DFT results

Cd3PtGa3Ge2 (space group P-62m), on the lattice of Mg3PtGa3Ge2 by PBEsol (remark: doubtful) -> density of states within about 0.2 eV of the Fermi level 0.380 states/eV per atom
Ti3Sn (space group Pm-3m), +2.4% biaxial strain in the (110) plane, other dimensions held by r2SCAN -> density of states within about 0.2 eV of the Fermi level 1.271 states/eV per atom, mean Fermi velocity 1.789 10⁵ m/s, energy relative to the unstrained cell 17.91 meV/atom, mean in-plane stress, positive in tension 6.288 GPa
CoRu2Sb (space group Fm-3m), +1% biaxial strain in the (111) plane by HSE06 -> density of states within about 0.2 eV of the Fermi level 0.283 states/eV per atom, spin polarisation near the Fermi level 50.03 %, largest spin moment on one atom 2.230 μB
TiPd (space group P4/nmm) by r2SCAN -> density of states within about 0.2 eV of the Fermi level 0.974 states/eV per atom, mean Fermi velocity 2.699 10⁵ m/s
FePt2Ni (space group I4/mmm) by TM -> density of states within about 0.2 eV of the Fermi level 0.901 states/eV per atom, mean Fermi velocity 3.256 10⁵ m/s, spin polarisation near the Fermi level -50.56 %, largest spin moment on one atom 3.087 μB
Pt4CuAl5 (space group P4/mmm) by MGGAC -> density of states within about 0.2 eV of the Fermi level 0.256 states/eV per atom
Np (space group P4/nmm), +1% biaxial strain in the (001) plane by AM05 -> density of states within about 0.2 eV of the Fermi level 2.292 states/eV per atom, mean Fermi velocity 1.999 10⁵ m/s
IrAg7 (space group Fm-3m) by HLE17 -> density of states within about 0.2 eV of the Fermi level 0.295 states/eV per atom
Ti3AuIn2 (space group P4/mmm) by rSCAN -> density of states within about 0.2 eV of the Fermi level 0.864 states/eV per atom
BaZnPb2 (space group I4/mmm) by PBEsol -> density of states within about 0.2 eV of the Fermi level 0.470 states/eV per atom, shear modulus (Hill average) 18.28 GPa, Young's modulus (Hill average) 47.43 GPa, elastic constant C11 59.95 GPa, elastic constant C12 26.99 GPa, elastic constant C13 30.92 GPa
Pd7Pb (space group Fm-3m) by LDA -> density of states within about 0.2 eV of the Fermi level 1.226 states/eV per atom, shear modulus (Hill average) 47.80 GPa, Young's modulus (Hill average) 132.9 GPa, elastic constant C11 234.5 GPa, elastic constant C12 184.6 GPa, elastic constant C44 73.76 GPa
Ti5Mo2 (space group I4/mmm) by HISS -> density of states within about 0.2 eV of the Fermi level 0.936 states/eV per atom
FePt3Cd2 (space group P4/mmm) by LDA -> density of states within about 0.2 eV of the Fermi level 0.589 states/eV per atom, spin polarisation near the Fermi level -49.33 %, largest spin moment on one atom 2.927 μB
CoNi2Ge4 (space group C2/m) by r2SCAN -> density of states within about 0.2 eV of the Fermi level 0.347 states/eV per atom
CrFe5Al2 (space group I4/mmm) by rVV10 -> density of states within about 0.2 eV of the Fermi level 0.880 states/eV per atom, spin polarisation near the Fermi level 44.77 %, largest spin moment on one atom 2.192 μB
VNi (space group I41/amd) by PBEsol+SOC -> density of states within about 0.2 eV of the Fermi level 1.395 states/eV per atom, largest spin moment on one atom 0.786 μB, largest orbital moment on one atom, in size 0.010 μB